the gas-phase dissociative ionization e⁻ + TiCpF → TiF + Cp⁺ + 2 e⁻ was studied in PBE0-D3(BJ)//ωB97X-D3(BJ) (remark: not checked against measurements), where its thermochemical threshold energy at 0 K equals 12.58 eV.

Within r²SCAN+rVV10//rev-vdW-DF2, the reaction cyclo[CH2CHCHCHCHCH]* → C6H6* + H* on Ru(10-11) (remark: the same calculation in rev-vdW-DF2 missed its lab check; the saddle is mainly another motion than the bond's breaking) is found to have an activation barrier from the adsorbed reactant of 0.22 eV.

hexagonal Pd2Si was studied in DFT (PBEsol), where its lattice constant a equals 6.4622 Å and its lattice constant c equals 3.4525 Å. When it is measured, a = 6.496 Å (Fe2P type (C22), Pd-rich limit).

Within hybrid DFT (HSE06), O on N's site in Si2N2O (Cmc21) (charge -2, spin 1/2, about C1 symmetry) (remark: this charge is never the stable one) is found to have a net spin on all the N atoms of 0.18 electrons, a net spin on all the O atoms of 0.13 electrons and a net spin on all the Si atoms of 0.69 electrons.

Within ωB97M-V//PBE0-D3(BJ), the gas-phase reaction ZnMePh → ZnMe + Ph (remark: not checked against measurements) is found to have a bond dissociation enthalpy at 298 K of 347.4 kJ/mol, a Gibbs energy of reaction at 298 K and 1 bar of 298 kJ/mol, a Gibbs energy of reaction at 500 K and 1 bar of 262 kJ/mol and a Gibbs energy of reaction at 700 K and 1 bar of 226 kJ/mol.

Al(acac)(CH3)2 on the Ni(111) surface (acac: acetylacetonate) was studied in RPBE//rev-vdW-DF2 (remark: the same calculation in rev-vdW-DF2 missed its lab check; some starts fell apart, so it may be short-lived), where its adsorption energy (negative if bound) equals 1.18 eV and its formation energy (against Al(s), CH4(g), H2O(g) and H2(g)) equals 6.97 eV.

The V_Si–V_O complex in low quartz (O2Si) (net spin moment: 0 μB for charge +2, 1 μB for charge +1, metastable defect configuration for charge +1) was studied in HISS (remark: one charge is never the lowest (negative U)), where its mass-weighted displacement ΔQ between the charge states (+2/+1) equals 3.49 amu^½ Å and its largest displacement of an atom between the charge states (+2/+1) equals 0.48 Å.

the gas-phase dissociative electron attachment e⁻ + WCp(CO)(NO) → W(CO)(NO)⁻ + Cp was studied in B2GP-PLYP-D3(BJ)//ωB97X-D3(BJ) (remark: not checked against measurements; a ground state's spin is unsure), where its thermochemical threshold energy at 0 K equals 3.86 eV.

The reaction O-H* + PH3 → O-PH2* + H2 on a-Al2O3 slab with 7.2 surface OH per nm² (10 Pa gas pressure, 1.11 nm² cell) was studied in transition-state theory on HSE06-D3(BJ)//r²SCAN+rVV10 (remark: r2SCAN+rVV10 missed its lab check on sticking probabilities; includes a surface proton's move; one patch of a glass that a learned potential made; other bonds change too; the slab has a lower form), where its Arrhenius activation energy of the reaction from the adsorbed state (250 °C) equals 2.32 eV and its log10 of the rate constant of the reaction from the adsorbed state in s⁻¹ (250 °C) equals -11.5.

La on Ta's site at the top of the slip by 1/2[1-11] on (110) in Ta (Im-3m) was studied in DFT (r2SCAN), where its Bader charge of La (on the site nearest the fault plane) equals 0.32 e, its distance from La to its nearest atom (on the site nearest the fault plane) equals 2.892 Å, its Bader charge of La (far from the fault) equals 0.14 e, its distance from La to its nearest atom (far from the fault) equals 2.946 Å and its relaxation volume (far from the fault) equals 7.9 Å³.

Within optB88-vdW on rev-vdW-DF2 geometries, an ordered monolayer of the alkene C13H26 (Si-H* + R-CH=CH2 → Si-CH2CH2R*, R = undecyl) on (111) face of Si with one Si–H bond per top-layer atom (grafting density 3.13 molecules/nm², 2 per simulation cell) (remark: this kind of calculation missed its lab check; such changes were mostly too negative) is found to have a change in work function on coating (the step in the vacuum level, with no band bending) of -0.61 eV.

the bond scission of adsorbed CHCHCHCHCHO that gives CHCHCHCCHO* and H* on copper (111) was studied in optB88-vdW//rev-vdW-DF2 (remark: the same calculation in rev-vdW-DF2 missed its lab check), where its activation barrier from the adsorbed reactant equals 1.12 eV.

A surface Hf atom (bonded to 5 O and N, and to Cl of the adsorbate; 1.2 Å below the adsorbate-free surface's top heavy atom) beside reacted SiMe3Cl (split into C3H9Si (on N) and Cl (on Hf)) on aminated monoclinic HfO2(001), with 3.8 bridging NH2 and 3.8 bridging OH per nm² (coverage 0.95 per nm²) was studied in HSE06 ΔSCF on r²SCAN+rVV10 geometries (remark: its lab check passed, but had no case like this; the surface is metastable, as it has a lower form; its calibration, in a metal, may not carry over; other products may be lower; less sure for a transition metal in a compound), where its core-level Hf 4f7/2 binding energy (from the vacuum level of the adsorbate-free surface, calibrated to one measured line) equals 20.52 eV.

Within ωB97M-V//ωB97X-D3(BJ), the bimolecular gas-phase exchange SiBr4 + Si2H6 → SiHBr3 + SiH3SiH2Br is found to have a Eckart tunneling factor at the highest transition state (100 °C) of 1, a Eckart tunneling factor at the highest transition state (200 °C) of 1, a Eckart tunneling factor at the highest transition state (300 °C) of 1 and a Eckart tunneling factor at the highest transition state (400 °C) of 1.

A freestanding [010]-oriented nanowire, 0.74 nm in diameter, of IrSi (Pnma) (10 atoms/cell, cell formula Ir5Si5) was studied in DFT (r2SCAN) (remark: this method missed its lab check on elements' work functions; magnetic here, unlike the bulk, perhaps spuriously), where its work function equals 4.58 eV.

gaseous HfCl3(OPh)⁻ (doublet, anion of: trichloro(phenoxo)hafnium) was studied in ωB97X-D3(BJ), where its Hirshfeld charge on the Hf atom equals 0.43 e, its Hirshfeld charge on each Cl atom equals -0.34 e, its Hirshfeld charge on the phenoxo ligand equals -0.40 e, its Hirshfeld spin population on the Hf atom equals 0.85, its Hirshfeld spin population on each Cl atom equals 0.03 and its Hirshfeld spin population on the phenoxo ligand equals 0.04.